Computed values

* indium gallium aluminum arsenide (InGa3Al4As8) in C2, monoclinic: HSE06 hybrid DFT shortest distance from Ga to its first shell of neighbours 2.455 Å, longest distance from Ga to its first shell of neighbours 2.485 Å
* monoclinic Ga2S3: HSE06 hybrid DFT shortest distance from Ga to its first shell of neighbours 2.199 Å, longest distance from Ga to its first shell of neighbours 2.333 Å
* In3GaN2Sb2 in Pm, monoclinic: r2SCAN meta-GGA shortest distance from Ga to its first shell of neighbours 1.960 Å, longest distance from Ga to its first shell of neighbours 1.961 Å
* silver copper gallium sulfide (AgCu2GaS4) in Pmn21, orthorhombic: r2SCAN meta-GGA (remark: doubtful: two programs disagree under PBEsol) shortest distance from Ga to its first shell of neighbours 2.281 Å, longest distance from Ga to its first shell of neighbours 2.298 Å